With LAK on r²SCAN geometries, we obtain for an O atom (bonded to 3 Ga; 3.25 Å from the defect) at an O vacancy (charge 0; the missing O was bonded to 1 In and 2 Ga; nearest metals Ga at 1.4 Å, In at 2.0 Å, Ga at 2.7 Å, Ga at 2.9 Å and Ga at 3.3 Å) in amorphous indium gallium oxide with an atomic In:Ga ratio of 1:5 (remark: such values missed their lab check; a learned potential made the glass) a C_Q(¹⁷O) of 5.69 MHz.
With r²SCAN with semicore states, we obtain for an O atom (bonded to 2 Ga and 1 Zn at 1.83 to 1.97 Å) (the higher in coupling of 2 such) in amorphous gallium zinc oxide with an atomic Ga:Zn ratio of 5:1 (defect-free quenched configuration #7) (remark: such values missed their lab check; a learned potential made the glass) a C_Q(¹⁷O) of 5.45 MHz.
With LAK on r²SCAN geometries, we obtain for an O atom (bonded to 3 In and 1 Ga; 3.00 Å from the defect) at interstitial H (charge -1; as H on metal; nearest metals In at 1.8 Å, In at 1.9 Å, Ga at 2.6 Å, Ga at 3.0 Å and Ga at 3.1 Å) in amorphous In-Ga oxide (In:Ga = 1:2) (remark: such values missed their lab check; a learned potential made the glass; usually not the lowest form at this charge; includes a lasting rearrangement of the glass) a C_Q(¹⁷O) of 3.03 MHz.
With r2SCAN, we obtain for an O atom (bonded to 2 In and 1 Zn; to 2 In and 2 Zn without the defect; 1.73 Å from the defect) at interstitial H (charge -1; as a hydroxyl; nearest metals Zn at 2.2 Å, Zn at 2.4 Å, Zn at 2.5 Å, In at 3.0 Å and In at 3.1 Å) in amorphous oxide with a metal composition of In:Ga:Zn = 3:2:1 (remark: such values missed their lab check; a learned potential made the glass; the structure isn't a minimum in HSE06; it may ionize in a larger cell; metals trap two of the electrons, and in HSE06 such forms are almost never as stable as charge +1) a C_Q(¹⁷O) of 2.56 MHz and a ηQ of 0.64.